{"formula": "amorphous In-Ga-Zn oxide (In:Ga:Zn = 1:2:1)", "case": "10 non-hydroxyl O atoms (those within 4 Å of the defect) at interstitial H (charge +1; as a hydroxyl; nearest metals Ga at 2.5 Å, In at 2.7 Å, In at 3.0 Å, Zn at 3.0 Å and Ga at 3.1 Å)", "xc": "r2SCAN", "remark": "not checked against measurements; a learned potential made the glass; without the cell's charged background, about 0.2 eV higher per unit of positive charge", "mean O 1s binding energy shift in the initial-state approximation, relative to the same atoms without the defect [eV]": 0.21}
{"formula": "AlH(CH3) adsorbed on Al/Ni-terminated NiAl(110) precovered with 3.0 (EtCp) per nm²", "case": "1.64 nm² cell", "xc": "optB88-vdW//rev-vdW-DF2", "remark": "the same calculation in rev-vdW-DF2 missed its lab check on clean surfaces; an adsorbed state may be short-lived; the clean surface's cell may differ in width", "change in adsorption energy relative to the clean surface (positive = weaker binding) [eV]": 0.60}
{"formula": "pristine Pt(111)", "case": "ordered monolayer of the phosphonic acid C18H39O3P (R-PO(OH)2 → RPO3H* + ½ H2, R = octadecyl), 4.28 molecules per nm², 2 per cell", "xc": "optB88-vdW on rev-vdW-DF2 geometries", "remark": "not checked against measurements; noisy by about 0.05 eV", "WF of the uncoated surface [eV]": 5.98}
{"formula": "a-SiO2 with 4.1 OH/nm²", "case": "etch step (*O)2SiF(OH) + HCl(g) → (*O)2SiClF + H2O(g) (HCl replacing OH), at a site where one Si atom starts bonded to F at 1.59, O at 1.59, O at 1.61, O at 1.63 Å, 1.45 nm² cell", "xc": "RPBE//r²SCAN+rVV10", "remark": "r2SCAN+rVV10 missed its lab check on barriers; one patch of a glass that a learned potential made; one site of one small amorphous model; the reference surface relaxed to a lower form; the surface is metastable, as it has a lower form", "activation energy from the adsorbed state [eV]": 1.10}
{"formula": "MgZnO2 (Pmc21) with W on 6.25% of the Zn sites (1.3×10²¹ cm⁻³)", "case": "ordered alloy, periodic array of neutral dopants, at the undoped r2SCAN lattice, site symmetry 1, no spin-orbit coupling", "xc": "LAK on r²SCAN geometries", "remark": "not checked against measurements; another form is close in energy, and other methods may prefer it; one dopant per cell can't show mixed charge states", "number of free carriers each dopant contributes to the host bands": 0.00}
{"formula": "the reaction Al(CH3)2ClF* + RuF4* → Ru(CH3)F4* + Al(CH3)ClF* on Al/Ru-terminated RuAl(110)", "xc": "harmonic transition-state theory on optB88-vdW//rev-vdW-DF2", "remark": "the same calculation in rev-vdW-DF2 missed its lab check on barriers; only an estimate, as no saddle converged; further bonds break past the saddle", "log10(k_rev/s⁻¹) at 300 °C, per site at unit coverages": 1.2}
{"formula": "H-covered Ge(001)-2×1", "case": "reaction Ga(CH3)3(g) + H* → Ga(CH3)2* + CH4(g) (exchange with a surface group; the two bonds swap partners) at a surface Ge atom, 2.56 nm² cell", "xc": "transition-state theory on r²SCAN+rVV10", "remark": "not checked against measurements", "log10 r (r in s⁻¹ per free site), from the gas phase at 1 Torr and 300 °C": -3.2, "log10 r (r in s⁻¹ per free site), from the gas phase at 1 Torr and 400 °C": -2.5, "log10 r (r in s⁻¹ per free site), from the gas phase at 1 Torr and 500 °C": -2.1, "log10 k_ads→TS (k in s⁻¹) at 300 °C": 4.4, "log10 k_ads→TS (k in s⁻¹) at 400 °C": 5.5, "log10 k_ads→TS (k in s⁻¹) at 500 °C": 6.3}
{"formula": "monoclinic ZrO2", "sg": "P21/c", "case": "Cl on O's site next to interstitial H, charge -1, spin 1/2, on the O site with 3 Zr at a mean 2.09 Å, about C1 symmetry, nucleus: Zr with 6 O at 2.04 to 2.38 Å, 1 H at 2.11 Å and 1 Cl at 2.73 Å, 3.56 Å from the atom with the most spin", "xc": "HSE06", "remark": "hardly checked against measurements for such a metal; the orbital term is left out, and may be large; the isotropic part lacks core polarization", "anisotropic component (A∥ − A_iso)/2 of the ⁹¹Zr hyperfine tensor [MHz]": 0.61}
{"formula": "HCHO(ads) → CH2(ads) + O(ads) on Ru(0001) at a PF3 precoverage of 2.9 nm⁻²", "case": "1.02 nm² cell", "xc": "harmonic transition-state theory on RPBE//rev-vdW-DF2", "remark": "any barrier to entering the layer is left out", "log10 of the reactive sticking probability at 300 °C, assuming no blocking by the layer": -7.6}
{"formula": "MgSiO3 glass", "case": "reaction Si-O + H2 → Si-H + H-O of one molecule with one Si-O bond, at one 1.68 Å bond picked as typical, with the attacked Si bonded to 4 O, and the leaving O to 2 Si and 1 Mg at angles of 90° and 154° to the bond, before the molecule comes", "xc": "r²SCAN+rVV10", "remark": "a learned potential made the glass", "Bader charge on the attacked Si atom [e]": 3.23, "atoms-in-molecules (AIM) net charge of the leaving oxygen [e]": -1.66}
{"formula": "Ge3≡Ge• dangling bond near the Al2O3/Ge(001) interface", "case": "0.7 Å into the Ge from interface 1, the upper (001) face of Ge against Al2O3, total charge 0, reaction: Ge-H + H2O → Ge-OH + H2", "xc": "HSE06", "remark": "one path at one site in one model; an end point may not be fully relaxed; the path dips below its start; not checked against measurements", "EFS − EIS [eV]": 0.24}
{"formula": "IGZO", "sg": "P2/m", "case": "N-for-O substitution next to a Mg-for-Zn substitution, with its cations ordered, on the O site with 2 Ga + 2 Zn neighbours at a mean 2.03 Å, net spin 1 μB at charge 0 and 0 μB at charge -1", "xc": "HSE06", "remark": "the pair isn't bound at some charges; such values missed their lab check", "reorganisation energy λ for q = 0, starting at the q = -1 equilibrium geometry [eV]": 1.17, "SHR in charge state 0, from the geometry of charge state -1": 35, "effective mode energy in charge state 0, one-dimensional 0/-1 configuration coordinate [meV]": 29, "reorganisation energy λ for q = -1, starting at the q = 0 equilibrium geometry [eV]": 1.21, "SHR in charge state -1, from the geometry of charge state 0": 34, "effective mode energy in charge state -1, one-dimensional 0/-1 configuration coordinate [meV]": 31}
{"formula": "monoclinic hafnium oxide", "sg": "P2_1/c", "case": "In-for-Hf substitution next to a F-for-O substitution, charge -2, on the O site with 3 Hf at 2.04 to 2.14 Å", "xc": "r2SCAN", "remark": "such values missed their lab check", "O 1s binding energy shift relative to defect-free bulk in the initial-state approximation (single atom 2.5 Å from the defect centre) [eV]": -0.66, "oxygen 1s initial-state core-level shift (CLS) in binding energy with respect to the pristine crystal, for the one atom with the lower value among 2 inequivalent types 2.7 Å from the center of the defect [eV]": -0.73, "initial-state O 1s core-level shift (CLS, binding-energy scale) from pristine bulk for one atom in the shell 2.7 Å from the defect center, higher in value of the shell's 2 site classes [eV]": -0.29, "oxygen 1s initial-state core-level shift (CLS) in binding energy with respect to the pristine crystal, for the one atom with the lower value among 2 inequivalent types 2.8 Å from the center of the defect [eV]": -0.48, "initial-state O 1s core-level shift (CLS, binding-energy scale) from pristine bulk for one atom in the shell 2.8 Å from the defect center, higher in value of the shell's 2 site classes [eV]": -0.30, "O 1s binding energy shift relative to defect-free bulk in the initial-state approximation (single atom 2.9 Å from the defect centre) [eV]": -0.65}
{"formula": "hydroxylated hexagonal La2O3(0001) at a coverage of 10.0 OH per nm²", "case": "band of the O-H stretch of weakly hydrogen-bonded OH bonded to two La (one mode per cell) at the reacting site before the step O-H* + MoO2Cl2 → O-MoO2Cl* + HCl, 1.2 nm² cell", "xc": "r²SCAN+rVV10", "remark": "such values missed their lab check in r2SCAN+rVV10; one of several forms of this termination; rough for a hydrogen-bonded group", "anharmonic frequency (Morse estimate) [cm⁻¹]": 3608}
{"formula": "galena (PbS)", "sg": "Fm-3m", "case": "Pd on Pb's site, with the pure elements as reservoirs", "xc": "rev-vdW-DF2 with HSE06 band edges", "remark": "not checked against measurements", "ΔHf (EF = E_VBM + Eg/2) [eV]": 1.49, "q minimizing the formation energy E_f(q) at EF = Eg/2 above the VBM [e]": -2}
{"formula": "β-phase Si3N4 (0001) surface with areal densities of 6.0 NH2/nm² and 6.0 NH/nm²", "case": "gain peak (mostly the N-H stretch of hydrogen-bonded NH bonded to two Si; the lower in wavenumber of 2 such) in the infrared difference spectrum (after less before, reacting groups only, field normal to the surface, 20 cm-1 line width) of the step N-H* + SiCl4 → N-SiCl3* + HCl, 1.5 nm² cell", "xc": "r²SCAN+rVV10", "remark": "such values missed their lab check in r2SCAN+rVV10; the product may have lower forms", "wave number (harmonic) [cm⁻¹]": 2987}